First-principles data

Formula; Space group; Functional; Electronic density of states at the Fermi level N(E_F) [per eV per atom]
LiZr₄S₈; F-43m; r²SCAN; 0.28
V₃MoFe₂; Cmmm; r²SCAN; 0.70
Rb₂Hg₂SnI₄; I4/mmm; r2SCAN+rVV10; 0.051
La₂RhAuZn; P2₁/m; r²SCAN; 0.59
Ti₃NiRu₂; P4/mmm; r²SCAN; 0.45
Ti₂Pd₃In; P-3m1; r²SCAN; 0.87
Hg₂Tl₆Sb; P-62m; r²SCAN; 0.26
Sn5GeSe6; C2/m; r2SCAN+rVV10; 0.002
Sc₄RhPd₃; P4/mmm; r²SCAN; 0.58
Y₄NiAg₃; P4/mmm; r²SCAN; 0.65
K₃Ag₂Cl₇; I4/mmm; r2SCAN+rVV10; 0.17
Ta₂NbMn; P4/mmm; r²SCAN; 0.65